DFT results

When the gas-phase reaction SiCl3(CH2CH2CH3) + Si(NH2)4 → Si(NH2)3(NHSiCl2(CH2CH2CH3)) + HCl (second reactant: a molecular model of an amino group; surface modeled: silicon nitride) is calculated with ωB97X-D3(BJ), the entropy change at 298 K and 1 bar from the separated reactants to the singlet activated complex of step 1 of 2 is -186.3 J/(mol K) and the vibrational zero-point term in H(TS) − H(separated reactants) for elementary step 1 of 2 along the singlet route is 6.5 kJ/mol. When an O atom (of a hydroxyl; neighbours Ga at 1.87 Å (which has 4 O), Zn at 2.09 Å (4 O), Zn at 2.09 Å (4 O); H at 1.000 Å; 1.0 Å from the defect) at interstitial H (charge +1; as a hydroxyl; nearest metals Ga at 2.5 Å, Zn at 2.5 Å, Zn at 2.5 Å, Zn at 2.6 Å and Ga at 3.0 Å) in glassy InGaZnO4 is calculated with LAK with a full core hole on r2SCAN geometries (remark: such values missed their lab check; a learned potential made the glass), the defect-induced shift of the same atom's O K-edge onset is 2.40 eV and the centre-of-gravity shift of the O K-edge absorption spectrum with respect to the same atom in the defect-free cell is 1.13 eV. We ran r2SCAN+rVV10 on tetrakis(dimethylamido)hafnium adsorbed on a full inhibitor layer of CF3COOH (bound by CF3COOH → C2O2F3* + ½ H2; 6.3 per nm²), less one molecule per cell, on pristine Ru(0001) (1.57 nm² surface unit cell) (remark: not checked against measurements; the adsorbed precursor is ionized, so this holds only at about one per cell) and found that its adsorption energy for molecular (undissociated) adsorption, negative if favorable is -0.88 eV. When the reaction hfac* → CF2C(O)CHC(CF3)O* + F* on Al-terminated θ-CuAl2(001) (hfac: hexafluoroacetylacetonate) is calculated with harmonic transition-state theory on r2SCAN+rVV10//rev-vdW-DF2 (remark: the same calculation in rev-vdW-DF2 missed its lab check on barriers), the 300 °C reverse rate constant per site at unit coverages, log10(k/s⁻¹) is -5.6. When an unsupported (011) nanosheet comprising 8 cationic layers of m-HfO2 (P21/c) (37 Å² surface cell, 1 O swapped for NH on each of the top and bottom faces) is calculated with r2SCAN+rVV10 (remark: not checked against measurements; sensitive to the arrangement of H; the k-mesh can miss a band edge), the electron affinity (EA) based on the bulk conduction band edge, averaged over the top and bottom surfaces is 1.85 eV. When a Si3≡Si• dangling bond near the SiO2/Si(001) interface, model 3 (0.8 Å into the Si from interface 2, total charge -1, reaction: Si-H + H in a bond of the channel → bare Si + H2) is calculated with r2SCAN + harmonic transition-state theory (remark: one path at one site in one model; the bonds that change differ from those named; the reactants have a lower arrangement; only H's modes are counted; no tunnelling; the same calculation in HSE06 missed its lab check), the deuterium kinetic isotope effect (k_H/k_D) on the forward rate constant at 125 °C is 3.4 and the deuterium kinetic isotope effect (k_H/k_D) on the forward rate constant at 400 °C is 2.1. We ran RPBE-D3//r2SCAN+rVV10 on Al(NMe2)3 adsorbed on Si(100)-(2×1), with one OH and one H on each dimer, and every OH on the same side of the row (intact molecule, surface coverage 0.85 nm^-2) (remark: not checked against measurements; counts from the monomer, though the vapour can be largely dimers; at best metastable, as a reacted form is lower in r2SCAN+rVV10) and found that its ΔE_ads (negative means binding) is -1.30 eV. When a N interstitial defect (N_{i}) in Al2Lu [Fd-3m] is calculated with DFT-PBEsol (remark: not checked against measurements), the formation energy above that of the most favorable N site, at the Al-rich extreme where the formation energy of a native defect falls to zero is 0.00 eV, the formation energy above that of the most favorable N site, at the Lu-rich extreme where the formation energy of a native defect falls to zero is 0.00 eV and the relative formation energy of N (most stable site = 0) at chemical potentials midway between the two limits is 0.00 eV. When HfO2 (polar orthorhombic, Pca2_1) co-doped with La on 6.25% and Y on 6.25% of cation sites, with charge-compensating vacancies on 3.12% of the O sublattice (stress-free, one Hf28La2Y2O62 SQS, most favourable unconstrained ferroelectric reversal path identified in a cell of 32 f.u.) is calculated with HSE06 on r2SCAN+rVV10 geometries (remark: not checked against measurements), the polarization switching barrier is 9.6 meV per formula unit. When the gas-phase dissociative electron attachment e⁻ + Cu(OH) → Cu + OH⁻ is calculated with r2SCAN-D4//ωB97X-D3(BJ) (remark: not checked against measurements), the thermochemical onset at 0 K is 1.54 eV. We ran r2SCAN+rVV10 on a Cl atom (in Cl3Hf; bonded to Hf) of the adsorbed product of the step N-H* + HfCl4 → N-HfCl3* + HCl on β-Si3N4(10-10) termination carrying 4.5 NH2 + 4.5 NH per nm² (0.76 nm⁻² coverage) (remark: the product may have lower forms) and found that its bond distance R(Cl–Hf) is 2.32 Å and its height above the topmost non-hydrogen atom of the adsorbate-free surface is 3.2 Å. When C interstitial within a freestanding 2H-WSe2 monolayer is calculated with hybrid DFT (HSE06), the ground-state charge for electron chemical potential at midgap is 0.00 e and the sole stable charge state is 0.00 e. We ran LAK on r2SCAN geometries on an O atom (bonded to 3 In; 2.66 Å from the defect) at interstitial H (charge -1; as H on metal; nearest metals Ga at 1.5 Å, Ga at 2.8 Å, Ga at 3.1 Å, Ga at 3.3 Å and In at 3.4 Å) in amorphous In-Ga oxide (In:Ga = 1:5) (remark: such values missed their lab check; a learned potential made the glass; usually not the lowest form at this charge) and found that its ¹⁷O QCC (C_Q) is 6.06 MHz. When the elementary step HCOOH* → HCO* + OH* on Mo(110) at an F precoverage of 10.7 nm⁻² (1.12 nm² surface supercell) is calculated with r2SCAN+rVV10//rev-vdW-DF2 (remark: the same calculation in rev-vdW-DF2 missed its lab check on clean surfaces' barriers; the layer has a lower arrangement that the search missed; the barrier may be too high, as the path starts above the reactants' lowest state; the layer rearranges into a higher form than its reference, and a lower one may exist), the transition-state energy relative to that on the clean surface, both referenced to the gas phase is 0.47 eV. When an O atom (bonded to C, and to Si of the surface) of intact adsorbed HCOOH on pristine NiSi(010) in the Pnma setting with b as the smallest lattice parameter (0.89 nm⁻² coverage) is calculated with RPBE ΔSCF on r2SCAN+rVV10 geometries (remark: not checked against measurements; the thin slab distorts; the surface is metastable, as it has a lower form), the O 1s CLS vs. C-bonded O in gas-phase HCOOH (WF of the adsorbate-free surface added) is -2.60 eV. We ran rev-vdW-DF2 on trisilylamine adsorbed on bare θ-TaN(0001), ending in Ta (coverage 1.12 per nm², reacted: split into Si3NH7 (on Ta) and 2 × H (on Ta), 2 Si-H bonds opened) (remark: the same calculation in r2SCAN+rVV10 missed its lab check; the surface is metastable, as it has a lower form; other products may be lower) and found that its reaction energy for chemisorption from the gas, with reaction at the surface (negative = exothermic) is -8.86 eV. When the reaction triazole → C2H2N3* + H* (by C-H scission; triazole = 1,2,4-triazole) on bare W(110) (1.13 nm² cell) is calculated with r2SCAN+rVV10 (remark: not checked against measurements), the reaction energy before product desorption, relative to the separated reactants is -2.93 eV. When an In atom (bonded to 7 O at 2.13 to 2.40 Å) in amorphous 2:1:2 indium-gallium-zinc oxide (sample 1, generated by quenching, no defect introduced) is calculated with HSE06 on r2SCAN geometries (remark: such values missed their lab check, which had only other elements; a learned potential made the glass), the C_Q (e²qQ/h) of ¹¹⁵In is -208 MHz. We ran rev-vdW-DF2//r2SCAN+rVV10 on the reaction O-H* + MoOF4 → O-MoOF3* + HF at a full inhibitor layer of bis(dimethylamino)dimethylsilane (bound by SiMe2(NMe2)2 + H* → SiC4H12N* + C2H7N; 2.1 per nm²), less one molecule per cell, on amorphous SiO2 with 4.1 OH per nm² (1.45 nm² cell) (remark: not checked against measurements; one patch of a glass that a learned potential made; the reference layer relaxed to a lower form; the slab has a lower form) and found that its E_TS relative to the separated reactants is 0.15 eV, its E_TS(inhibited) − E_TS(uninhibited), each at its best site is 0.59 eV, its reaction energy before product desorption, relative to the separated reactants is -0.11 eV and its net reaction energy with reactants and products at infinite separation is 0.34 eV. When a single Ag atom on freestanding graphene with a four-atom vacancy (one C atom and its three neighbours missing) (in the ground-state configuration) is calculated with r2SCAN+rVV10 (remark: the spin state depends on the k-mesh), the Hirshfeld atomic spin moment, Ag is 0.03 μ_B and the total spin magnetic moment is 1 μ_B. When gaseous MnCp2 is calculated with r2SCAN-D4//PBE0-D3(BJ) (remark: a ground state's spin is unsure), the energy of the doublet relative to the sextet is -23.6 kJ/mol. We ran harmonic transition-state theory on RPBE//rev-vdW-DF2 on the reaction RhCl(CO)2* + O* → RhCl(CO)* + CO2* on Rh(211) (remark: the saddle is only one stage's, and another may be higher; DFT didn't follow the whole path) and found that its log10 of the forward rate constant in site⁻¹ s⁻¹ at 200 °C and unit coverages is -0.5, its log10 of the forward rate constant in site⁻¹ s⁻¹ at 300 °C and unit coverages is 1.8, its log10 of the forward rate constant in site⁻¹ s⁻¹ at 400 °C and unit coverages is 3.5 and its 300 °C reverse rate constant per site at unit coverages, log10(k/s⁻¹) is 7.5. When the aqueous reaction Si(OH)(CH3)2(OSiH3) + HF → SiF(OH)(CH3)2 + SiH3(OH) (undissociated molecules at 1 mol/L in pure water, no explicit solvent) is calculated with ωB97M-V/SMD//B3LYP-D4 (remark: checked against only a few measurements; the continuum hydrates HF too weakly), the reaction free energy at 25 °C is -35.9 kJ/mol and the electronic energy of reaction is -30.5 kJ/mol. When an H atom (of a hydroxyl; nearest O at 1.040 and 1.45 Å; its O has In at 2.12 Å (which has 5 O), In at 2.16 Å (5 O), Zn at 2.46 Å (5 O)) at interstitial H (charge +1; as a hydroxyl; nearest metals Zn at 2.4 Å, In at 2.5 Å, Zn at 2.6 Å, In at 2.7 Å and Zn at 2.7 Å) in a-In-Zn-O (cation ratio In:Zn = 1:1) is calculated with LAK on r2SCAN geometries (remark: such values missed their lab check, which had only other elements; a learned potential made the glass; includes a lasting rearrangement of the glass), the C_Q (e²qQ/h) of ²H is 0.112 MHz and the asymmetry parameter η of the electric field gradient tensor is 0.12. When the reaction O-H* + Mo(MeCp)(CO)2(NO) → O-Mo(CO)2(NO)* + MeCpH (Mo(MeCp)(CO)2(NO) = dicarbonyl(methylcyclopentadienyl)(nitrosyl)molybdenum) on amorphous TiO2 surface bearing 4.1 OH groups per nm² (1.46 nm² surface unit cell) is calculated with optB88-vdW//r2SCAN+rVV10 (remark: r2SCAN+rVV10 missed its lab check on barriers; one patch of a glass that a learned potential made), the activation barrier from the adsorbed state is 1.02 eV and the E_TS relative to the separated reactants is -0.10 eV. We ran PBE0-D3(BJ)//ωB97X-D3(BJ) on the dissociative attachment process e + SnF3Br → F + SnF2Br⁻ in the gas phase (remark: not checked against measurements) and found that its thermochemical onset at 0 K is 0.41 eV. We ran ωB97X-D3(BJ) on gaseous InEt2 (name: diethylindium) and found that its zero-point energy is 3.490 eV. When an O atom (bonded to 2 In and 2 Ga; 3.33 Å from the defect) at interstitial H (charge -1; as a hydroxyl; nearest metals Ga at 2.3 Å, Zn at 2.5 Å, Ga at 2.6 Å, In at 2.8 Å and In at 2.8 Å) in amorphous In-Ga-Zn oxide (In:Ga:Zn = 3:2:1) is calculated with DFT (r2SCAN) (remark: not checked against measurements; a learned potential made the glass; metals trap two of the electrons, and in HSE06 such forms are almost never as stable as charge +1; includes a lasting rearrangement of the glass; without the cell's charged background, about 0.2 eV higher per unit of positive charge; with the core hole its sign may differ), the O 1s binding energy shift without final-state effects, relative to the O average in the defect-free film is -0.23 eV and the initial-state ΔBE(O 1s) vs. the same atom without the defect is -0.15 eV. We ran RPBE//rev-vdW-DF2 on the reaction Co(iPr-amd)2* + O* → Co(iPr-amd)* + CH3CH(CH3)NC(CH3)(O)NCH(CH3)CH3* on Co(0001) (iPr-amd: N,N'-diisopropylacetamidinate) (remark: this method puts whole depositions too far uphill) and found that its reaction energy E_rxn, non-interacting separate adsorbates is 0.94 eV. When gallium oxide [C2/m] (β-Ga2O3 type, a > c > b, monoclinic angle 104°, [010] tension, other stress components relaxed) is calculated with DFT (r2SCAN) (remark: past the first instability in r2SCAN), the stiffness of the softest long-wavelength acoustic mode at a tensile strain of 10% is -22.5 GPa and the stiffness of the softest long-wavelength acoustic mode at a tensile strain of 15% is -658.2 GPa. When the initial uptake of tricarbonyl(cycloheptatriene)molybdenum after the inhibitor acetylacetone (enol) (100 Pa; a full layer wherever it stays) on Mo(110) (bare) against a-Si3N4 terminated by NH2 at 4.3 per nm² and NH at 4.3 per nm² (under 10 Pa of precursor) is calculated with transition-state theory on optB88-vdW//r2SCAN+rVV10 (no better than guessing on published processes) (remark: r2SCAN+rVV10 missed its lab check on sticking probabilities; first steps on ideal surfaces, not a film's selectivity; one patch of a glass that a learned potential made; the slab has a lower form; this approach missed its lab check on selectivity; uptake on Mo(110) may be too high), the log10 uptake rate on Mo(110) minus log10 uptake rate on Si3N4 at 150 °C is -11.0, the log10 uptake rate on Mo(110) minus log10 uptake rate on Si3N4 at 250 °C is -9.6 and the log10 uptake rate on Mo(110) minus log10 uptake rate on Si3N4 at 350 °C is -8.6. When amorphous SiO2 with one added Zn atom (midgap Fermi level) is calculated with DD-PBE0 on r2SCAN geometries (remark: not checked against measurements; a learned potential made the glass; no lower charge was tried), the minimum-energy charge state q is 0.00 e.